Calculated properties

| crystal | theory | remark | defect formation energy in the neutral charge state, with the Mo chemical potential set by bcc Mo [eV] | E_form of the neutral defect, Mo-rich [eV] | E_form of the neutral defect, S-rich [eV] |
|---|---|---|---|---|---|
| extra Mo atom at an in-layer interstitial site of free-standing ML 2H-MoS2 at 2% compressive biaxial strain | DFT-HSE06 | the same atoms are lower as another defect; not checked against measurements | 5.17 | 5.17 | 8.05 |